{"formula": "SrRhBN", "sg": "P4/nmm", "xc": "r2SCAN", "per-atom electron population of the occupied Rh(4d) states": 8.3, "occupied Rh 4d band centre relative to E_F [eV]": -2.09, "per-atom electron population of the occupied B(2p) states": 2.0, "occupied B 2p band centre relative to E_F [eV]": -3.99, "per-atom electron population of the occupied N(2p) states": 4.4, "occupied N 2p band centre relative to E_F [eV]": -2.81}
{"formula": "CaCrSi2O6", "sg": "Pbca", "xc": "r2SCAN+U", "per-atom electron population of the occupied Cr(3d) states": 4.4, "band center ε_3d − E_VBM of occupied Cr states [eV]": -1.31, "per-atom electron population of the occupied Si(3p) states": 0.9, "band center ε_3p − E_VBM of occupied Si states [eV]": -6.49, "per-atom electron population of the occupied O(2p) states": 5.2, "band center ε_2p − E_VBM of occupied O states [eV]": -4.74}